First-principles data

| crystal | system | method | remark | initial-state O 1s binding-energy shift (relative to its element's mean in the defect-free film) [eV] | initial-state O 1s binding-energy shift (relative to the same atom without the defect) [eV] |
|---|---|---|---|---|---|
| amorphous InGaZnO4 | O atom (bonded to 3 Ga; 2.70 Å from the defect) at an O vacancy holding one H (charge +1; as H on metal; the missing O was bonded to 1 In, 2 Ga and 1 Zn; nearest metals Ga at 1.9 Å, Zn at 2.1 Å, In at 2.3 Å, Ga at 2.5 Å and Ga at 2.9 Å) | r2SCAN meta-GGA | not checked against measurements; a learned potential made the glass; without the cell's charged background, about 0.2 eV higher per unit of positive charge; with the core hole its sign may differ | 0.27 | 0.33 |